First-principles data

Task: estimate the PET-OMAD-S (machine-learned potential) result for Zr2PtPdGa2 (Amm2).
Answer: mean atomic volume 16.7 Å³/atom

Q: What does DFT-r2SCAN give for As on the S site in MgAg2TiS4 (No. 82) (1 out of 16)?
A: The net spin magnetisation per cell is 1 μ_B and the maximum local spin moment is 0.284 μ_B.